* splitting of surface-bound CH3OH into surface-bound CH3O and one H adatom on Ru(0001) with C6H5C2H5 preadsorbed at an areal density of 1.3 nm⁻², 1.59 nm² cell, PhEt: ethylbenzene: optB88-vdW//rev-vdW-DF2 (remark: the same calculation in rev-vdW-DF2 missed its lab check on clean surfaces' barriers; the clean surface's cell may differ in width) energy of the transition state less that on the clean surface, both relative to the gas -0.08 eV